Simulation summary

- Cr₅Mn₄ (I4/mmm): r²SCAN average Cr Bader charge 0.05 e, average Mn Bader charge -0.06 e
- C₁₂H₁₂N₂O₅S (P1̄): r²SCAN+rVV10 average C Bader charge 0.17 e, average H Bader charge 0.28 e, average O Bader charge -1.37 e, average N Bader charge -1.30 e, average S Bader charge 4.05 e
- CaAu2Zn4 (P42/mnm): r²SCAN average Ca Bader charge 1.45 e, average Au Bader charge -1.18 e, average Zn Bader charge 0.23 e
- InMg (C2/m): r²SCAN average Mg Bader charge 1.41 e, average In Bader charge -1.41 e
- Mo₂PdRh (P4/mmm): r²SCAN average Mo Bader charge 0.63 e, average Rh Bader charge -0.65 e, average Pd Bader charge -0.62 e
- F₅Ni₃O (P1): r²SCAN+U average Ni Bader charge 1.52 e, average O Bader charge -0.78 e, average F Bader charge -0.75 e
- H₅Li₇N₄ (Pna2₁): r²SCAN average Li Bader charge 0.87 e, average N Bader charge -1.83 e, average H Bader charge 0.24 e
- Cs3SbSeS3 (R3c): r²SCAN+rVV10 average Cs Bader charge 0.81 e, average Sb Bader charge 1.53 e, average Se Bader charge -0.86 e, average S Bader charge -1.03 e
- CuK₂NbSe₄ (Fddd): r²SCAN+rVV10 average K Bader charge 0.83 e, average Cu Bader charge 0.34 e, average Nb Bader charge 1.62 e, average Se Bader charge -0.91 e
- C16H15N3O (P21): r²SCAN+rVV10 average C Bader charge 0.11 e, average H Bader charge 0.07 e, average O Bader charge -1.20 e, average N Bader charge -0.53 e
- Co2Ni3As2 (Ibam): r²SCAN average Co Bader charge 0.15 e, average Ni Bader charge 0.10 e, average As Bader charge -0.30 e
- FeIr₂Ti (P4/mmm): r²SCAN average Ti Bader charge 1.59 e, average Fe Bader charge 0.61 e, average Ir Bader charge -1.10 e
- C₂₄H₃₂O₅ (P1): r²SCAN+rVV10 average C Bader charge 0.17 e, average H Bader charge 0.06 e, average O Bader charge -1.16 e
- LaCoO3 (Pnma): r²SCAN+U average Co Bader charge 1.54 e, average O Bader charge -1.24 e
- Co₂CrTe₆ (R3): r²SCAN average Co Bader charge 0.18 e, average Cr Bader charge 0.91 e, average Te Bader charge -0.21 e
- Ag4Au3Zn (Immm): r²SCAN average Ag Bader charge 0.10 e, average Au Bader charge -0.31 e, average Zn Bader charge 0.53 e
- FrNp₃O₉ (P1̄): r²SCAN+U average Fr Bader charge 0.93 e, average Np Bader charge 2.86 e, average O Bader charge -1.06 e
- AsRhSn (P2₁/c): r²SCAN average Rh Bader charge -0.54 e, average Sn Bader charge 0.64 e, average As Bader charge -0.10 e
- Al₃Au₈Y₃ (C2/m): r²SCAN average Y Bader charge 1.84 e, average Au Bader charge -1.39 e, average Al Bader charge 1.85 e
- BaCaGe₃ (Cmcm): r²SCAN average Ba Bader charge 1.26 e, average Ca Bader charge 1.37 e, average Ge Bader charge -0.88 e
- Br₈K₂Mn₃ (C2/m): r²SCAN+U+rVV10 average K Bader charge 0.85 e, average Mn Bader charge 1.36 e, average Br Bader charge -0.72 e
- KInSiF6 (P312): r²SCAN average K Bader charge 0.90 e, average In Bader charge 0.98 e, average Si Bader charge 3.41 e, average F Bader charge -0.88 e
- ordered ScPtGe₀.₅Si₁.₅ (Cm): r²SCAN average Sc Bader charge 1.57 e, average Pt Bader charge -1.56 e, average Ge Bader charge -0.37 e, average Si Bader charge 0.12 e
- Fe₃O₁₄P₄Zn (P2₁/c): r²SCAN+U average Zn Bader charge 1.47 e, average Fe Bader charge 1.54 e, average P Bader charge 3.88 e, average O Bader charge -1.54 e
- Os₃Pa₂Si (R3̄m): r²SCAN average Pa Bader charge 1.40 e, average Os Bader charge -1.08 e, average Si Bader charge 0.42 e
- Sc2Ru2Si2C (C2/m): r²SCAN average Sc Bader charge 1.64 e, average Ru Bader charge -0.90 e, average Si Bader charge -0.11 e, average C Bader charge -1.25 e
- Ge₃Ni₁₂Rh (P4/mmm): r²SCAN average Ni Bader charge -0.02 e, average Rh Bader charge -0.29 e, average Ge Bader charge 0.19 e
- Bi₅ISr₈ (I4̄): r²SCAN+rVV10 average Sr Bader charge 1.37 e, average Bi Bader charge -2.00 e, average I Bader charge -0.94 e
- Ga₁₂Mg₃Pd (P4/mmm): r²SCAN average Mg Bader charge 1.58 e, average Pd Bader charge -0.55 e, average Ga Bader charge -0.35 e
- Ti4Rh5Al (P4/mmm): r²SCAN average Ti Bader charge 1.44 e, average Rh Bader charge -1.55 e, average Al Bader charge 1.98 e
- GeNTh (P2₁/m): r²SCAN average Th Bader charge 2.32 e, average Ge Bader charge -0.61 e, average N Bader charge -1.71 e
- O₇SrTi₂Zn₂ (Imm2): r²SCAN average Sr Bader charge 1.64 e, average Zn Bader charge 1.33 e, average Ti Bader charge 2.28 e, average O Bader charge -1.27 e